## IrPTe in P213, (001) surface, 9.0 Å film
HISS results
theoretical band gap: 0.99 eV

## monoclinic HfSc2Ca3As6 in C2/m, (010) facet, slab thickness = 5.9 Å
DFT-PBEsol results
surface energy: 1.06 J/m2

## rhombohedral Al3Ag4 in R3m, (11-20) facet, slab thickness = 7.3 Å
DFT-PBEsol results
theoretical band gap: 0.00 eV

## Tl6SBr4 in P4/mnc, Pb substituting for Tl (site 1 of 2), 1 in 24
DFT (LDA) results
theoretical widest gap near the Fermi level: 1.559 eV
theoretical gap between filled and empty levels: 0.000 eV